Simulation summary

Q: What does PBE give for VSi2 (I4/mmm)?
A: The DOS near EF (about ±0.2 eV) is 0.416 states/eV per atom and the average Fermi velocity is 4.928 10⁵ m/s.

Task: estimate the vdW-DF-cx result for CuCo (R-3m).
Answer: DOS near EF (about ±0.2 eV) 1.030 states/eV per atom, average Fermi velocity 3.259 10⁵ m/s, spin polarisation in the vicinity of the Fermi level -65.01 % and maximum site-projected spin moment 1.492 Bohr magnetons

Q: What does PBEsol give for Mn3Ir (P63/mmc) ((11-20) biaxial strain, ε = +0.8%)?
A: The DOS near EF (about ±0.2 eV) is 1.089 states/eV per atom, the E_strain is 2.765 meV per atom and the ⟨σ∥⟩ (tension positive) is 4.903 GPa.

Task: estimate the optB88-vdW result for PtS2 (P63/mmc).
Answer: DOS near EF (about ±0.2 eV) 0.678 states/eV per atom and energy relative to the 1T phase 565.2 meV per atom

Q: What does r2SCAN+rVV10 give for HfWN (Cm)?
A: The DOS near EF (about ±0.2 eV) is 0.300 states/eV per atom.

Task: estimate the rSCAN result for CsCl-type HfRu.
Answer: DOS near EF (about ±0.2 eV) 0.189 states/eV per atom, average Fermi velocity 7.733 10⁵ m/s, VRH shear modulus G 107.7 GPa, Hill Young's modulus EH 276.3 GPa, elastic stiffness constant C11 413.5 GPa and elastic stiffness constant C12 110.8 GPa

Q: What does PBE give for PtNi3Si4 (R3) ((0001) biaxial strain, ε = -1.5%)?
A: The DOS near EF (about ±0.2 eV) is 0.400 states/eV per atom, the E_strain is 3.417 meV per atom and the ⟨σ∥⟩ (tension positive) is -2.974 GPa.

Task: estimate the PBE result for ScV3As5 (P-62m) (at 6 GPa).
Answer: DOS near EF (about ±0.2 eV) 0.715 states/eV per atom, spin polarisation in the vicinity of the Fermi level 26.45 % and maximum site-projected spin moment 0.756 Bohr magnetons

Task: estimate the PBEsol result for GaAlNP (Pmm2) (-0.5% biaxial strain in the (001) plane) (remark: doubtful).
Answer: DOS near EF (about ±0.2 eV) 0.047 states/eV per atom

Task: estimate the PW91 result for NiAgAl2 (R3m) (+1.5% biaxial strain in the (0001) plane).
Answer: DOS near EF (about ±0.2 eV) 0.516 states/eV per atom, average Fermi velocity 5.263 10⁵ m/s and ⟨σ∥⟩ (tension positive) 2.728 GPa

Task: estimate the PBEsol result for Fe4Co (Fmmm) (remark: doubtful).
Answer: DOS near EF (about ±0.2 eV) 0.853 states/eV per atom

Task: estimate the PBE result for Pd3Cu (Cmmm) ((001) biaxial strain, ε = +0.8%).
Answer: DOS near EF (about ±0.2 eV) 1.164 states/eV per atom, average Fermi velocity 3.182 10⁵ m/s and ⟨σ∥⟩ (tension positive) 2.080 GPa

Q: What does PBEsol give for TlBiSe2 (R-3m) (on the lattice of TlBiS2)?
A: The DOS near EF (about ±0.2 eV) is 0.025 states/eV per atom.

Task: estimate the PBE+D3 result for SbAl2NP2 (I-4m2) (remark: doubtful).
Answer: DOS near EF (about ±0.2 eV) 0.233 states/eV per atom

Task: estimate the PBEsol result for Ti4NbN5 (R-3m) (uniaxial [0001] strain of +1.6%).
Answer: DOS near EF (about ±0.2 eV) 0.419 states/eV per atom, E_strain 2.760 meV per atom and uniaxial tensile stress (negative in compression) 6.090 GPa

Task: estimate the revPBE result for TaAl (Cmmm).
Answer: DOS near EF (about ±0.2 eV) 0.360 states/eV per atom and average Fermi velocity 5.650 10⁵ m/s

Task: estimate the PBE+D3(BJ) result for ordered ZrS1.5Te0.5 (P3m1) (at the lattice parameters of Sn2S3Te) (remark: doubtful).
Answer: DOS near EF (about ±0.2 eV) 0.184 states/eV per atom

Task: estimate the LDA result for CdSiTe2 (P-6m2) (remark: doubtful).
Answer: DOS near EF (about ±0.2 eV) 0.136 states/eV per atom

Q: What does PBEsol give for Hf2Zr2NbC3N2 (Imm2) ((100) biaxial strain, ε = -1.5%)?
A: The DOS near EF (about ±0.2 eV) is 0.260 states/eV per atom, the E_strain is 10.12 meV per atom and the ⟨σ∥⟩ (tension positive) is -9.246 GPa.

Q: What does PBE give for Hf3Si2 (P4/mbm)?
A: The DOS near EF (about ±0.2 eV) is 0.687 states/eV per atom.

Q: What does PBEsol give for CoPtAl2 (P4/mmm)?
A: The DOS near EF (about ±0.2 eV) is 0.360 states/eV per atom and the average Fermi velocity is 5.984 10⁵ m/s.

Task: estimate the r²SCAN result for PdTe2 (P-3m1) ((0001) biaxial strain, ε = +2.4%).
Answer: DOS near EF (about ±0.2 eV) 0.463 states/eV per atom, average Fermi velocity 6.415 10⁵ m/s, E_strain 10.77 meV per atom and ⟨σ∥⟩ (tension positive) 2.837 GPa

Task: estimate the WC result for ScTaN2 (P63/mmc).
Answer: DOS near EF (about ±0.2 eV) 0.017 states/eV per atom

Task: estimate the LDA result for Pb2NbTiO6 (P4/mmm).
Answer: DOS near EF (about ±0.2 eV) 0.229 states/eV per atom

Q: What does TPSS give for ordered Hf0.75Ti0.25N (Pm-3m) ((111) biaxial strain, ε = +2%)?
A: The DOS near EF (about ±0.2 eV) is 0.380 states/eV per atom.

Task: estimate the PBE result for Ni3ZnB (Pm-3m).
Answer: DOS near EF (about ±0.2 eV) 0.716 states/eV per atom

Q: What does RPBE give for Li2AgSn (F-43m) (at 10 GPa)?
A: The DOS near EF (about ±0.2 eV) is 0.222 states/eV per atom and the average Fermi velocity is 11.34 10⁵ m/s.

Q: What does LDA give for Fe2PtNi (Cmmm) (uniaxial [001] strain of -3%, laterally clamped)?
A: The DOS near EF (about ±0.2 eV) is 0.711 states/eV per atom, the average Fermi velocity is 3.819 10⁵ m/s, the spin polarisation in the vicinity of the Fermi level is -30.79 % and the maximum site-projected spin moment is 2.607 Bohr magnetons.

Task: estimate the WC result for SrCoNO2 (P4/mmm).
Answer: DOS near EF (about ±0.2 eV) 0.709 states/eV per atom

Q: What does AM05 give for FeCoB2 (I-4m2)?
A: The DOS near EF (about ±0.2 eV) is 0.532 states/eV per atom, the spin polarisation in the vicinity of the Fermi level is -49.99 % and the maximum site-projected spin moment is 1.581 Bohr magnetons.

Task: estimate the r²SCAN result for InGaSbN3 (I4mm).
Answer: DOS near EF (about ±0.2 eV) 0.209 states/eV per atom

Q: What does WC give for PtPdNi2 (R3m)?
A: The DOS near EF (about ±0.2 eV) is 1.508 states/eV per atom, the average Fermi velocity is 2.791 10⁵ m/s, the spin polarisation in the vicinity of the Fermi level is -62.20 % and the maximum site-projected spin moment is 0.800 Bohr magnetons.